First-principles data

Q: What does r2SCAN give for orthorhombic NiCu (space group #62)?
A: The net magnetization is 0.28 Bohr magnetons per atom.

Task: estimate the PBEsol+SOC result for trigonal Nd2O2S (space group #164).
Answer: net magnetization 1.18 Bohr magnetons per atom